Computed values

compound; symmetry; system; method; remark; result
SnGe5Se2Te4; Cm; -2% uniaxial strain along [001]; DFT-LDA; -; computed band-gap energy 0.25 eV
KRbCd2F6; Fm-3m; -; GGA-PBE; -; effective mass of electrons 0.44 m_0
ScInSiGeO7; P1; +2.4% biaxial strain in the (001) plane; revPBE; -; effective mass of electrons 0.44 m_0
Na6AsPSe8; P-4; +0.75% biaxial strain in the (001) plane; GGA-PBEsol; -; "cell parameter a 7.309 angstrom; lattice constant c 7.245 angstrom; mass density 3.757 g/cm3; ⟨d_NN⟩ 2.545 angstrom; minimum first-shell distance around P 2.232 angstrom; maximum first-shell P–neighbour separation r_max 2.232 angstrom"
Pb3S2Se; I4/mmm; +1% biaxial strain in the (001) plane, other dimensions held; GGA-PBE; -; computed minimum direct band gap 0.326 eV
MoW2Te6; -; sheet; Stillinger-Weber (force field); -; minimum optical phonon frequency ω_min at the Γ point (imaginary modes negative) 97.56 cm-1
HfGeN2; P4/mmm; -; GGA-PBE; -; "mean density of states in a window of roughly ±0.2 eV centred on E_F 0.356 states/eV per atom; ⟨v_F⟩ 7.226 10⁵ m/s"
MgHg4Se2Te3; I-4m2; -; PET-MAD-S 1.6 (machine-learned potential); without LO-TO splitting; highest-frequency Γ mode without LO–TO splitting 268 cm-1